DFT results

S vacancy near the a-HfO2/monolayer-MoS2 interface, 1.5 Å into the monolayer MoS2 from interface 2, total charge +1, reaction: H in the S vacancy → the vacancy + H on a nearby anion | HISS (remark: one path at one site in one model; not checked against measurements) | forward energy barrier 1.76 eV